amorphous InGaZnO4 of low density (4.75 g/cm³), Zn atom (bonded to 4 O; 3.97 Å from the defect) at interstitial H (charge -1; as a hydroxyl; nearest metals Ga at 2.5 Å, Zn at 2.5 Å, Ga at 2.9 Å, Zn at 2.9 Å and Zn at 3.2 Å) by HSE06 on r²SCAN geometries (remark: such values missed their lab check; a learned potential made the glass; metals trap two of the electrons, and in HSE06 such forms are almost never as stable as charge +1; includes a lasting rearrangement of the glass) → quadrupole coupling C_Q of ⁶⁷Zn 23.9 MHz
amorphous multicomponent oxide with In, Ga and Zn cations in a mole ratio of 5:1:6, Zn atom (bonded to 4 O; 3.77 Å from the defect) at an O vacancy holding one H (charge -1; as H on metal; the missing O was bonded to 1 In, 1 Ga and 1 Zn; nearest metals Ga at 1.6 Å, In at 2.2 Å, Zn at 2.9 Å, In at 3.3 Å and In at 3.5 Å) by LAK on r²SCAN geometries (remark: such values missed their lab check; a learned potential made the glass; it may ionize in a larger cell; metals trap two of the electrons, and in HSE06 such forms are almost never as stable as charge +1; the sign means little, as η is near 1) → quadrupole coupling C_Q of ⁶⁷Zn 19.2 MHz
amorphous In-Ga-Zn oxide (In:Ga:Zn = 1:1:2), Zn atom (bonded to 4 O; 3.26 Å from the defect) at interstitial H (charge -1; as H on metal; nearest metals In at 1.8 Å, In at 1.9 Å, Zn at 2.2 Å, Zn at 2.9 Å and Zn at 3.2 Å) by LAK on r²SCAN geometries (remark: such values missed their lab check; a learned potential made the glass; usually not the lowest form at this charge; includes a lasting rearrangement of the glass) → quadrupole coupling C_Q of ⁶⁷Zn 20.4 MHz
amorphous In-Zn oxide (In:Zn = 1:3), Zn atom (bonded to 4 O; 3.27 Å from the defect) at interstitial H (charge +1; as a hydroxyl; nearest metals Zn at 2.3 Å, In at 2.5 Å, Zn at 2.7 Å, Zn at 2.7 Å and Zn at 2.8 Å) by LAK on r²SCAN geometries (remark: such values missed their lab check; a learned potential made the glass; includes a lasting rearrangement of the glass) → quadrupole coupling C_Q of ⁶⁷Zn 27.3 MHz